Simulation summary

When orthorhombic Ca8Pt3Au2 (space group Cmmm, orthorhombic) is calculated with r²SCAN, the Ca 3d partial density of states at the Fermi level per eV per Ca atom is 0.26, the Pt 5d partial density of states at the Fermi level per eV per Pt atom is 0.086 and the Au 5d partial density of states at the Fermi level per eV per Au atom is 0.026.